Task: estimate the r2SCAN+rVV10 result for the reaction [C5H9O2]* + Ru(EtCp)2 → EtCp* + [C5H9O2]Ru(EtCp) (Ru(EtCp)2 = bis(ethylcyclopentadienyl)ruthenium) at a full inhibitor layer of pivalic acid (bound by tBuCOOH + NH2* → C5H9O2* + NH3; 3.4 per nm²), less one molecule per cell, on amorphous Si<sub>3</sub>N<sub>4</sub> with surface densities of 4.3 NH<sub>2</sub> and 4.3 NH per nm² (A = 1.16 nm² per cell) (remark: not checked against measurements; from a constrained structure, not a true saddle; its edge-sharing tetrahedra may be unusually reactive; one patch of a glass that a learned potential made; the slab has a lower form).
Answer: transition-state energy relative to the separated reactants 5.54 eV and barrier height measured from the adsorbed state 6.38 eV

Task: estimate the DFT (LDA) result for the polar Pca2₁ phase of Hf<sub>0.5</sub>Zr<sub>0.5</sub>O<sub>2</sub> with 3.12 cat.% Mg and compensating vacancies on 1.56% of O sites (single-domain (111) epitaxial film at -3% in-plane biaxial strain, single Zr<sub>16</sub>Hf<sub>15</sub>MgO<sub>63</sub> SQS, 1 ∥ long axis, 3 ∥ polarization defined relative to the fluorite phase) (remark: not checked against measurements).
Answer: elastic stiffness C<sub>44</sub> 86 GPa, elastic stiffness C<sub>55</sub> 95 GPa and elastic stiffness C<sub>66</sub> 130 GPa

Q: What does RPBE//rev-vdW-DF2 give for the SiF2I2* → SiFI2* + F* step on the Si-terminated PtSi(011) slab (axes b < a < c) (remark: a lower path, on which other bonds change too, may exist; further bonds break past the saddle)?
A: The transition-state energy referenced to the vapor-phase reactant is 1.08 eV.

Q: What does ωB97X-D3(BJ) give for gaseous MoO2Cl2(OH2) (name: aquadichlorodioxomolybdenum)?
A: The minimum O-Mo-O angle is 87 deg and the largest O–Mo–O bond angle is 168 deg.

Task: estimate the DFT-r2SCAN result for an O atom (bonded to 3 In at 2.13 to 2.20 Å) in amorphous 4:1:1 indium-gallium-zinc oxide (defect-free quenched configuration #4) (remark: such values missed their lab check; a learned potential made the glass).
Answer: NQCC C_Q for ¹⁷O 1.81 MHz and quadrupolar asymmetry parameter η<sub>Q</sub> 0.82

Q: What does r2SCAN+rVV10 give for Mg-doped monoclinic HfO<sub>2</sub> (P21/c) with Mg on 6.25% of cation sites and charge-compensating vacancies on 3.12% of O sites (epitaxial constraint: polar phase (001), biaxial strain +2%, orientation of lowest energy for this phase, 1 SQS, Hf<sub>30</sub>Mg<sub>2</sub>O<sub>62</sub>) (remark: not checked against measurements)?
A: The tr(ε^S)/3 (static, relative) is 16.6, the low-frequency clamped dielectric constant normal to the film, long and twofold axes in-plane is 18.1, the mean optical dielectric constant is 4.44, the ε<sub>min</sub>^S (static, smallest principal value) is 14.5, the ε<sub>2</sub>^S (static, ε<sub>1</sub>^S ≤ ε<sub>2</sub>^S ≤ ε<sub>3</sub>^S, principal values) is 17.1 and the highest principal static relative permittivity at constant strain is 18.1.

Q: What does PBE0-D3(BJ)/SMD//B3LYP-D4 give for the transformation of Si(OH)<sub>3</sub>(OB(OH)<sub>2</sub>) into P(O)(OH)<sub>2</sub>(OB(OH)<sub>2</sub>) by aqueous H<sub>3</sub>PO<sub>4</sub> with Si(OH)<sub>4</sub> as the by-product (un-ionized molecules at 1 M in pure water, without explicit solvation) (remark: checked against only a few measurements)?
A: The reaction free energy at 25 °C is 7.2 kJ mol⁻¹.

Task: estimate the PBEsol on HSE06 geometries result for interstitial O next to interstitial O in bixbyite In2O3 [Ia-3] (charge +1, spin 1/2, about C1 symmetry, nucleus: In with 6 O at 2.09 to 2.23 Å, 2.2 Å from the atom with the most spin) (remark: the isotropic part lacks core polarization).
Answer: ¹¹⁵In isotropic hyperfine constant -35.8 MHz and axial component of the ¹¹⁵In hyperfine tensor, (A∥ − a<sub>iso</sub>)/2 -0.96 MHz

Q: What does r2SCAN+rVV10 give for charge-compensated Zn-doped tetragonal Hf<sub>0.5</sub>Zr<sub>0.5</sub>O<sub>2</sub> (P42/nmc) with Zn on 3.12% of cation sites and vacancies on 1.56% of O sites (epitaxial constraint: polar phase (001), biaxial strain 0%, orientation of lowest energy for this phase, 1 SQS, Zr<sub>16</sub>Hf<sub>15</sub>ZnO<sub>63</sub>)?
A: The density is 8.076 g/cc and the effective polar phonon wavenumber is 182 cm^-1.

Q: What does r2SCAN-D4//ωB97X-D3(BJ) give for the reaction PO<sub>2</sub>I(g) + e⁻ → POI⁻(g) + O(g) (remark: not checked against measurements)?
A: The thermochemical threshold at 0 K is 3.29 eV.

Task: estimate the DFT-r2SCAN result for an O atom (neighbours Ga at 1.84 Å (which has 3 O), In at 2.14 Å (6 O), In at 2.28 Å (6 O); 2.87 Å from the defect) at an O vacancy (charge +1; the missing O was bonded to 2 Ga and 1 Zn; nearest metals Ga at 1.8 Å, Ga at 1.8 Å, Zn at 2.4 Å, Ga at 3.9 Å and In at 3.9 Å) in amorphous InGaZnO<sub>4</sub> (a-InGaZnO<sub>4</sub>) (remark: a learned potential made the glass; this form is never the stable one in HSE06).
Answer: atomic s spin population ρ<sub>s</sub> in the PAW sphere 0.004 electrons and p contribution to the atom's net spin in its projector augmented-wave (PAW) sphere 0.075 electrons

Task: estimate the r2SCAN ΔSCF result for an In atom (with a share of the trapped electrons; neighbours O at 2.14, 2.14, 2.15 and 2.16 Å; nearest metal In at 3.13 Å; 1.84 Å from the defect) at an O vacancy (charge 0; the missing O was bonded to 3 In; nearest metals In at 1.8 Å, In at 2.3 Å, In at 2.3 Å, In at 3.1 Å and In at 3.6 Å) in amorphous 10:1:1 indium-gallium-zinc oxide (remark: not checked against measurements; a learned potential made the glass; it may ionize in a larger cell).
Answer: In 3d binding energy relative to the average for indium in the defect-free film -0.69 eV

Task: estimate the DFT-r2SCAN result for monoclinic (P21/c) Hf0.5Zr0.5O2 with Sn on 6.25% of the cation sites and uncompensated vacancies on 3.12% of the O sites (stress-free, one quasi-random Hf15Zr15Sn2O62 cell) (remark: not checked against measurements).
Answer: tr(ε^S)/3 (static, relative) 20.0, mean optical dielectric constant 4.90, ε<sub>min</sub>^S (static, smallest principal value) 17.0, ε<sub>2</sub>^S (static, ε<sub>1</sub>^S ≤ ε<sub>2</sub>^S ≤ ε<sub>3</sub>^S, principal values) 20.8 and highest principal static relative permittivity at constant strain 22.3

Task: estimate the ωB97M-V//ωB97X-D3(BJ) result for the gas-phase dissociative ionization e⁻ + MoMeF4 → MoMeF3 + F⁺ + 2 e⁻ (remark: not checked against measurements).
Answer: thermochemical threshold at 0 K 21.49 eV

Q: What does r2SCAN+rVV10//rev-vdW-DF2 give for Co(PF<sub>3</sub>)<sub>4</sub> adsorbed on the Al/Co-terminated CoAl(110) surface (remark: the same calculation in rev-vdW-DF2 missed its lab check; the slab's lower magnetic state isn't used)?
A: The formation energy relative to Co(s), HF(g), PH<sub>3</sub>(g) and H<sub>2</sub>(g) is -10.44 eV.

Task: estimate the transition-state theory on r2SCAN+rVV10 result for the reaction CoCp2 → Co(C5H5)* + C5H5* (CoCp2 = bis(cyclopentadienyl)cobalt) at a full inhibitor layer of acetylacetone (enol) (bound by Hacac → C5H7O2* + ½ H2; 2.7 per nm²) on bare Co(0001) (1.47 nm² cell, gas at 10 Pa) (remark: not checked against measurements; a structure isn't fully relaxed; a surface atom is drawn up, over an unknown barrier; from a constrained structure, not a true saddle; the final products' energy is unknown; the inhibitors move aside, over an unknown barrier; with estimated vibrations).
Answer: log10 of the site-normalised net rate (s⁻¹) at 150 °C, parallel reactions not considered -49.9, log10 of the site-normalised net rate (s⁻¹) at 250 °C, parallel reactions not considered -40.6 and log10 of the site-normalised net rate (s⁻¹) at 350 °C, parallel reactions not considered -34.3